Computed values

When NbTa4PtAl2 [Pm, no. 6] is calculated with rVV10, the ΔHf is -0.30 eV atom⁻¹.